## Cu2I4BrCl (space group Pm)
r2SCAN+D4 results
remark: doubtful: it includes the strain energy of another functional's geometry
formation energy: -0.4 eV/atom

## orthorhombic MoIr2Co (space group No. 63)
MACE-MPA-0 (machine-learned potential) results
min. optical phonon freq. at Γ (imag. as negative): 88.57 1/cm

## Na2H11PO8 (space group Pmn21)
rVV10 results
remark: without LO-TO splitting
top zone-centre optical mode: 3443 1/cm

## trigonal SrCdCu2As2 (space group No. 164)
r2SCAN results
average volume per atom: 20 A^3/atom

## hexagonal Nb3Ni2 (space group No. 194)
r2SCAN+rVV10 results
electronic DOS in a window of about ±0.2 eV centered on the Fermi energy: 1.096 states/eV per atom

## VSn2S6 (space group R-3)
HSE06 results
electronic DOS in a window of about ±0.2 eV centered on the Fermi energy: 0.255 states/eV per atom

## VMn3Te8 (space group R-3m)
SCAN+rVV10 results
electronic DOS in a window of about ±0.4 eV centered on the Fermi energy: 0.393 states/eV per atom
degree of spin polarisation around EF: 60.50 %
largest single-site spin moment (m_max): 3.577 μB

## orthorhombic NdNiAl2 (space group No. 63), ε_[001] = -1%, uniaxial
PBEsol results
remark: doubtful: the run may have ended in a false, metastable or unconverged electronic or spin state
electronic DOS in a window of about ±0.2 eV centered on the Fermi energy: 2.164 states/eV per atom
degree of spin polarisation around EF: 71.14 %
largest single-site spin moment (m_max): 3.112 μB

## rhombohedral Sc2InN (space group No. 166), +2% [0001] uniaxial strain, lateral dimensions fixed
r2SCAN results
calculated band gap: 0.0 eV

## trigonal MoIr3Si5 (space group No. 156)
r2SCAN+rVV10 results
formation energy: -0.5 eV/atom

## monoclinic CoNiCu4Al4 (space group No. 8)
PBEsol results
electronic DOS in a window of about ±0.2 eV centered on the Fermi energy: 0.539 states/eV per atom

## orthorhombic Li4FeAs2 (space group No. 71)
HISS results
calculated band gap: 0.0 eV

## monoclinic IrSnS4 (space group No. 10)
r2SCAN+D3(BJ) results
average volume per atom: 19 A^3/atom

## orthorhombic C5H7Br2N5 (space group No. 62), in the C5H7Cl2N5 lattice
r2SCAN+D3(BJ) results
me*: 2.31 m_e

## rhombohedral PbAt2 (space group No. 166)
r2SCAN+rVV10+SOC results
calculated lowest direct band-gap energy E_dir: 0.618 eV

## As2SO2 (space group P1), P1 order with 44% unlike pairs
rev-vdW-DF2 results
formation energy: -0.9 eV/atom